clean Co(0001) surface, reaction Ti(NMe2)4 → C8H23N4Ti* + H* (by C-H scission; Ti(NMe2)4 = tetrakis(dimethylamido)titanium), 10 Pa gas pressure, 0.84 nm² cell by transition-state theory on r²SCAN+rVV10 (remark: this method missed its lab check on sticking probabilities; assumes that the H is carried off; crowded by its periodic images; with estimated vibrations) => log₁₀ of the net reaction rate per surface site (s⁻¹) at 150 °C, side reactions ignored 4.2, log₁₀ of the net reaction rate per surface site (s⁻¹) at 250 °C, side reactions ignored 4.2, log₁₀ of the net reaction rate per surface site (s⁻¹) at 350 °C, side reactions ignored 4.1, log₁₀ of the net reaction rate per surface site (s⁻¹) at 450 °C, side reactions ignored 4.1
gas-phase reaction cyclo[CHCHCHCHCHCHCHCH] → cyclo[CCHCHCHCHCHCHCH] + H by a collision-limit estimate on PBE0-D3(BJ) with Lindemann falloff (remark: not checked against measurements) => upper bound on the rate constant as log10(k/s⁻¹), 300 °C, 100 Pa N2 -17.2
amorphous Al2O3 surface with an OH density of 7.2 nm⁻², reaction C3H9Si* + H2 → C3H10Si + H* at a full inhibitor layer of (dimethylamino)trimethylsilane (bound by SiMe3(NMe2) + H* → SiC3H9* + C2H7N; 2.7 per nm²), in-plane cell area 1.11 nm² by r²SCAN+rVV10 (remark: this method missed its lab check on layers' densities and losses; one patch of a glass that a learned potential made; the slab has a lower form) => activation energy from the adsorbed state 2.38 eV, E_TS relative to the separated reactants 2.27 eV, adsorbed-product state energy with respect to the isolated reactants 1.10 eV, reaction energy between isolated reactants and isolated products 1.61 eV, ΔE_r for non-interacting reactants going to non-interacting products, with the surface annealed 1.47 eV, desorption energy of the gaseous by-product 0.51 eV
freestanding (100)-oriented film of rocksalt GaN (Fm-3m, 12 cation layers thick), zero adsorbate coverage by LDA on r²SCAN+rVV10 geometries (remark: not checked against measurements) => surface energy γ (mean of both faces) 1.25 J/m^2, ΔE vs. bulk WZ (P63mc) 988.0 meV per cation, energy of the crystal that it was cut from relative to the bulk wurtzite (P63mc) phase 872.5 meV per cation, absolute electrostatic potential energy difference between the vacuum regions on either side of the slab 0.00 eV
anatase cell of 8 TiO2 units in which scandium replaces 1 of the titanium atoms and chlorine replaces 1 of the oxygen atoms, Cm symmetry, lowest in energy of the configurations tested, zero-stress cell, axes as in ideal anatase (a ≤ b), single domain at constant strain and 0 K by DFT (LDA) (remark: the same calculation in r2SCAN+rVV10 missed its lab check; functionals give different space groups; the cell is polar, so this may be a frozen ferroelectric's response) => ΔD/(ε_0 ΔE) along b between E = ±1 MV/cm 84.3, induced polarization ΔP along b at E = 1 MV/cm 7.38 μC cm⁻², energy-storage density W at E = 1 MV/cm (E ∥ b) 2.97 J/cm³
cubic W (space group Im-3m), substitutional Sn (W site) at the mixed-character 1/2⟨111⟩ dislocation with 71° between line and Burgers vector, b = 1/2⟨111⟩, line direction ⟨111⟩, slip plane (110), defect spacing of 8.2 Å along the line by RPBE on PBEsol geometries (remark: the same calculation in r2SCAN missed its lab check) => defect–dislocation interaction energy, with attraction counted as positive 1.29 eV
the reaction WO2Cl2* + SiCl3* → WO2Cl* + SiCl4* on Si-terminated tetragonal WSi2(112) by optB88-vdW//rev-vdW-DF2 (remark: this method puts whole depositions too far uphill) => energy of reaction with all species adsorbed separately 0.75 eV
a free-standing (010) film of 6 cation layers cut from monoclinic (P21/c) Hf0.5Zr0.5O2, Hf and Zr in alternate planes, 2×1 cell, bare by one-shot HSE06 on r²SCAN+rVV10 orbitals and geometries (remark: not checked against measurements; the k-mesh can miss a band edge) => EA (bulk band edge, mean of both faces) 3.45 eV
gaseous SiBr(OMe)2, name: bromodimethoxosilicon by B2GP-PLYP-D3(BJ)//ωB97X-D3(BJ) (remark: not checked against measurements) => vertical ionisation energy (VIE) 8.00 eV, adiabatic ionization potential 6.55 eV, vertical EA 1.03 eV, adiabatic electron affinity 2.10 eV, vertical electron detachment energy of the anion 3.04 eV
HF adsorbed on α-cristobalite SiO2(101) with 4.9 OCH3 per nm², coverage 0.61 per nm², intact by r²SCAN+rVV10 (remark: not checked against measurements) => adsorption energy (negative if bound) -0.56 eV
Ga2O3 (space group C2/m), β-gallia-type structure, axes b < c < a, β = 104°, in biaxial tension in (100), equal strains in the plane, free along its normal by DFT-r2SCAN => M_biaxial (small-strain limit) 264 GPa
P6_3mc AlN, (0001) epitaxial film, biaxial strain of -2%, spatially uniform P reversal passing through hexagonal BN-like layers by DFT (LDA) (remark: the same calculation in r2SCAN+rVV10 missed its lab check; real films switch at far lower fields) => intrinsic E_c from the steepest slope of the path (forward) 48.0 MV/cm, homogeneous-switching coercive field from the path's steepest slope, backward 48.1 MV/cm